DFT results

Compound  Space group  Theory  Volume [Å³/atom]
NaEuO2  C2/c  r²SCAN  14
tetragonal Zn1 Zr7  P4/mmm  r²SCAN  22